Simulation summary

Fe4PtAl5 (P4/mmm) was studied in r2SCAN meta-GGA, where its fractional change in magnetic moment per fractional change in volume equals 2.61 and its inverse volume compressibility equals 119 GPa.

Within r2SCAN meta-GGA, TiMn4Co10Ga5 (R-3m) is found to have a fractional change in magnetic moment per fractional change in volume of 1.05 and an inverse volume compressibility of 184 GPa.

Fe4Co2GeSi (P-4m2) was studied in r2SCAN meta-GGA, where its fractional change in magnetic moment per fractional change in volume equals 1.46 and its inverse volume compressibility equals 189 GPa.

Within r2SCAN+U+rVV10, C2H6MnO6S (Fddd) is found to have a fractional change in magnetic moment per fractional change in volume of 0.01 and an inverse volume compressibility of 34.0 GPa.